Simulation summary

rhombohedral AgO₈S₂V in R3̄; r²SCAN + spin-orbit coupling; magnetocrystalline anisotropy constant -0.13 MJ/m³; E_MCA -0.11 meV per magnetic atom
tetragonal AgCuGeHgS₄ in I4̄; r2SCAN meta-GGA; main component Vzz of the EFG tensor at Hg 15.9 ×10²¹ V/m²; (Vxx − Vyy)/Vzz at the Hg site 0.00; absolute value of eQV_zz/h at the mercury nucleus 149 MHz; highest NQR transition frequency for Hg 74.6 MHz; main component Vzz of the EFG tensor at Ge -0.34 ×10²¹ V/m²
La6IrP2S3 in C2/m; r²SCAN+rVV10; main component Vzz of the EFG tensor at Ir 17.4 ×10²¹ V/m²; (Vxx − Vyy)/Vzz at the Ir site 0.62; absolute value of eQV_zz/h at the iridium nucleus 343 MHz; highest NQR transition frequency for Ir 182 MHz
rhombohedral Al₆Ti₇ in R3̄m; r2SCAN meta-GGA; Curie–Weiss temperature -28 K
monoclinic Hg₂PbRb₂Se₄ in C2/m; r²SCAN+rVV10; main component Vzz of the EFG tensor at Hg 22.8 ×10²¹ V/m²; (Vxx − Vyy)/Vzz at the Hg site 0.75; absolute value of eQV_zz/h at the mercury nucleus 214 MHz; highest NQR transition frequency for Hg 116 MHz
tetragonal FePSrZn in P4/nmm; r²SCAN + spin-orbit coupling; Fe orbital magnetic moment (spin quantization axis along [1 1̄ 0]) 0.057 μB; orbital moment of Fe for c-axis magnetisation 0.050 μB
Pb2ZrTiO6 in R3m, interstitial Co; r²SCAN with HSE06 band edges (remark: further charges may be stable); emission linewidth at 300 K for electron capture by the +3 charge state 0.56 eV
La2CuAlS5 in Cmc21; r²SCAN + spin-orbit coupling; Seebeck coefficient Sa of the undoped material at 600 K -511 μV K⁻¹; undoped thermopower at 600 K with ∇T along b 593 μV K⁻¹; intrinsic c-axis thermopower at 600 K -858 μV K⁻¹
YVO3 in P21/c; r²SCAN+U; electron effective mass at 11° from [101] 3.1 mₑ; electron effective mass at 26° from the c axis 4.5 mₑ; electron effective mass along b 7.7 mₑ
orthorhombic ordered ZnSn₀.₅Ge₀.₅N₂ in Pmn2₁; r2SCAN meta-GGA; ideal polarisation reversal field (upper limit) 43.4 MV/cm
RbSn2(PO4)3 in R-3, interstitial Rb, in the growth that favours it most; r²SCAN with HSE06 band edges; defect formation enthalpy with the Fermi energy at midgap 1.66 eV
tetragonal NbP(001) on top of cubic Yb(100); r²SCAN+rVV10 (remark: the work of separation missed its lab check); work of separation 2.09 J/m²
aluminum-nitrogen-oxygen glass (42.9 at.% Al, 14.3 at.% N and 42.9 at.% O), Agᵢ; HSE06 hybrid DFT (remark: this method failed its lab check in oxides; a learned potential made the glass); σ[ε(+1/0)] over sites, level referenced to the VBM 0.49 eV; σ[ε(0/-1)] over sites, level referenced to the VBM 0.22 eV; σ[ε(+1/-1)] over sites, level referenced to the VBM 0.33 eV
trigonal Bi₂Te₃ in P3̄m1, p-type carriers; r²SCAN + spin-orbit coupling (remark: The undoped crystal's own electrons and holes change the coefficient by 10 μV/K or more up to 10¹⁹ per cm³ at 300 K, up to 10²⁰ at 600 K and up to 10²⁰ at 900 K, and the second set's often at heavier doping and lower temperature too. Those values, of which some even have their sign reversed, hang on the gap, and on giving electrons and holes the same relaxation time. r2SCAN usually makes a gap too narrow. HSE06 gives these bands a gap of 0.11 eV); thermopower S with 1e+18 carriers/cm³ at 900 K -22 μV K⁻¹; thermopower S with 1e+19 carriers/cm³ at 900 K -4 μV K⁻¹
orthorhombic Cl₅In₂LiV in Cmc2₁; r²SCAN+U+rVV10; Curie–Weiss temperature 4.2 K
tetragonal Al₄Cr₂Sc in I4/mmm; r²SCAN + spin-orbit coupling; magnetocrystalline anisotropy constant -0.34 MJ/m³; E_MCA -0.12 meV per magnetic atom